Calculated properties

With Boltzmann equation in the hybrid HSE06, we obtain for YGaTeO6 in P-31c (temperature: 300) an average κ_L at room temperature (HSE06, BTE) of 10.66 W m⁻¹ K⁻¹, a lattice thermal conductivity along the least conductive direction at room temperature (BTE, HSE06) of 8.77 W m⁻¹ K⁻¹, a κ_L anisotropy (max/min) at room temperature from the HSE06 phonon BTE of 1.32, a mean relative phonon linewidth at room temperature (BTE, HSE06) of 1.24 % and a HSE06 BTE fraction of phonon thermal conductivity arising from intermode tunneling at room temperature of 3.35 %.
Calculations on the tetragonal Li₂HgBi(213) surface in I4/mmm with r2SCAN+rVV10 yield a work function Φ of 4.1 eV.
Calculations on orthorhombic barium hydroxide iodide in Pnma with r2SCAN yield a D_calc of 4.59 g/cc, a decomposition energy ΔE_d (compound minus competing phases) of -73 meV atom⁻¹ and a cohesive energy per atom of 4.19 eV per atom.
Calculations on hexagonal YRh₂Zn₃ in P6/mmm with r2SCAN yield a mean atomic volume of 17 Å³/atom.
With r2SCAN, we obtain for orthorhombic HfWSi in Pnma a spectral bandwidth of optical hyperbolicity of 0.00 eV, a C* of 0.0, a CIE 1976 lightness (L*) of 76.2, an a* of 0.00, a colour coordinate b* of 0.0 and a minimum plasma energy over polarizations of 2.83 eV.
With r2SCAN, we obtain for the rhombohedral Ba₃Pt₇B₂(0001) surface in R3̄m a work function Φ of 2.3 eV.
Calculations on Ba3CoTa2O9 in P-3m1 with r2SCAN+U yield a bulk modulus of 152 GPa.
Calculations on tetragonal Ca₄OF₆ in P4₂/nmc with DD-RSH-CAM yield a calculated band gap E_g of 9.2 eV.
With r2SCAN's bands fitted to HSE06's (with spin-orbit coupling), we obtain for triclinic BiZn₂VO₆ in P1̄ a HSE06 band gap of the underlying bands, including spin–orbit coupling of 3.98 eV.
With a model fitted to full electron-phonon transport (PBEsol, on bands fitted to HSE06's, with spin-orbit coupling), we obtain for monoclinic Al₅As₃Se₃ in Cm (carriers: both) (remark: not converged) an optimal orientation-averaged p-type S²σ from a model fitted to full e-ph matrix elements of 3.5 μW/(cm K²).
Calculations on monoclinic KV₃O₇ in C2/m with r2SCAN (remark: without scattering by spins) yield an a-axis lattice thermal conductivity at room temperature (r2SCAN, phonon BTE) of 2.55 W m⁻¹ K⁻¹, a phonon thermal conductivity along b at room temperature from r²SCAN Boltzmann transport calculations of 4.13 W m⁻¹ K⁻¹, a phonon thermal conductivity along the c axis at room temperature from r2SCAN Boltzmann transport calculations of 1.42 W m⁻¹ K⁻¹, a direction-averaged phonon thermal conductivity of the isotopically pure crystal at room temperature from the Boltzmann transport equation with r2SCAN of 2.55 W m⁻¹ K⁻¹ and a maximum directional lattice thermal conductivity at room temperature from the Boltzmann transport equation with r2SCAN of 4.13 W m⁻¹ K⁻¹.
Calculations on the hexagonal PaPt₂Al(101̄0) surface in P6₃/mmc with r2SCAN yield a specific surface energy of 1.8 J/m2.
Calculations on the hexagonal LuMn₆Ge₆(0001) surface in P6/mmm with r2SCAN yield a specific surface energy of 1.6 J/m2.
Calculations on hexagonal Hf₄AlC₂ in P6₃/mmc with r2SCAN+rVV10 yield a total magnetic moment per atom of 0.0 μB/atom.
Calculations on the cubic Ba₂BiScO₆(311) surface in Fm3̄m with r2SCAN yield a specific surface energy of 1.1 J/m2.
With r2SCAN, we obtain for HfMo2O6 in P42/mnm a D_calc of 7.29 g/cc, a decomposition energy ΔE_d (compound minus competing phases) of 115 meV atom⁻¹, a cohesive energy per atom of 6.41 eV per atom and a DOS at the Fermi level of 0.24 per eV per atom.
With r2SCAN, we obtain for monoclinic Al₂Se₂S in Cc a shear modulus of elasticity of 24 GPa and an E of 57 GPa.
With the Bethe-Salpeter equation for an X-ray absorption spectrum (on r2SCAN's bands), we obtain for orthorhombic Ba₃P₄ in Fdd2 (remark: at one of P's 2 sites) a P K-edge XANES first-peak cross section (BSE) of 0.27 Mb.
With r2SCAN+U+rVV10, we obtain for Cr3O8 in C2/m a highest Γ-point phonon frequency without LO–TO splitting of 1066 cm-1, a strength of the most intense infrared absorption line normalised to the summed strength of all lines of 27 %, an integrated intensity of the strongest infrared band of 5354 km/mol per formula unit, a ΣI_IR/V (all modes) of 147.36 km/mol per Å³ and a frequency of the most intense IR-active mode of 706 cm-1.
With r2SCAN, we obtain for tetragonal MnPt₂ in I4₁/amd a D_calc of 16.51 g/cc, a decomposition energy ΔE_d (compound minus competing phases) of 1 meV atom⁻¹, a cohesive energy per atom of 5.46 eV per atom and a DOS at the Fermi level of 0.35 per eV per atom.
With r2SCAN, we obtain for trigonal TaV₃Ga₂C₂ in P3m1 (remark: the magnetic order is undecided) a total magnetic moment per atom of 0.0 μB/atom.
With r2SCAN+rVV10, we obtain for the trigonal Pb₂Se₃(112̄1) surface in P3̄m1 a work function Φ of 4.7 eV.
Calculations on tetragonal cadmium telluromolybdate in P4̄2₁m with r2SCAN yield a calculated smallest valence-to-conduction band separation at the same k-point of 3.62 eV. Measurements on it find a band gap of 3.59 eV (tetragonal).
Calculations on the rhombohedral Cs₂Sr(CO₃)₂(0001) surface in R3̄m with r2SCAN yield a specific surface energy of 0.1 J/m2.